O vacancy with added N near the amorphous HfO<sub>2</sub>/amorphous Al<sub>2</sub>O<sub>3</sub> interface, in the amorphous Al<sub>2</sub>O<sub>3</sub>, 0.1 Å away from interface 1; hybrid DFT (HSE06) (remark: one site in one model; shallow levels aren't counted; the defect moves or rebonds away from this site; a nearby site is lower; a lower state of another sort isn't counted; includes a wider rearrangement of the stack; a more oxidized form may be more stable; its depth differs with its charge); most stable defect charge state with the Fermi energy at the amorphous HfO<sub>2</sub> valence-band edge: 5 e; stable charge state with the Fermi level at the conduction band minimum of a-HfO<sub>2</sub>: -1 e